First-principles data

zirconium boride (ZrB2) (space group #191), AlB2-type phase, stretched in the [2-1-10] direction under uniaxial stress conditions by r²SCAN (remark: past the first instability in r2SCAN) -> minimum B–B distance at maximum stress among atoms that are neighbors in the unstrained crystal 1.72 angstrom, max. B-B interatomic distance at max. stress (zero-strain neighbor list) 2.22 angstrom, shortest Zr–B bond length at peak stress among bonds present in the unstrained crystal 2.51 angstrom, length of the longest original Zr–B bond at the stress maximum 2.74 angstrom